crystal  system  method  remark  result
nitrogen incorporated in place of oxygen in a low-density amorphous InGaZnO4 network (mass density 5.53 g/cm³)  O site with Zn–O = 1.96 Å and In–O = 2.05, 2.07 Å before defect formation  HSE06  a learned potential made the glass; not checked against measurements, and a related check on crystals missed; a single hole may be bound too weakly; one site in one model; includes a lasting rearrangement of the glass  effective correlation energy U 0.96 eV
H interstitial defect in the vicinity of the nitrided SiO2/4H-SiC{0001} polar-face interface  in amorphous SiO2, 1.1 Å from interface 1 (nitrided SiO2 on Si-face 4H-SiC(0001)), bonded to 1 C for q = +2 and 1 Si for q = -1  HISS  one site in one model; the same calculation in HSE06 missed its lab check  effective correlation energy U (charge 0) 0.55 eV